First-principles data

When rhombohedral indium scandium oxide (In3ScO6) [R-3] (R-3 ordered phase, 50% dissimilar pairs) is calculated with PBEsol, the m_e* is 0.26 m₀. When trigonal titanium molybdenum chromium nitride (TiMo4Cr3N8) [P3m1] (under 6 GPa) is calculated with PBEsol, the volume is 8.9 Å³/atom. When MgZnSe2 [P3m1] is calculated with PET-MAD-S 1.6 (machine-learned potential), the heat of formation is -1.15 eV atom⁻¹. We ran PBEsol on rhombohedral ordered Cd0.5Zn0.5S0.5Se0.5 [R3m] and found that its volume is 23.6 Å³/atom. When a 2D slab of Bi2GaSbTe6 is calculated with PBEsol, the theoretical band-gap energy is 0.33 eV. We ran LDA on rhombohedral BeZnSeTe [R3m] (remark: doubtful: it includes the strain energy of another functional's geometry) and found that its heat of formation is -0.44 eV atom⁻¹. We ran PBE on orthorhombic yttrium scandium indium nitride (YScInN3) [Pmmm] and found that its m_e* is 0.34 m₀. When a 2D slab of tin molybdenum sulfide (SnMoS4) is calculated with LDA, the heat of formation is -0.43 eV atom⁻¹.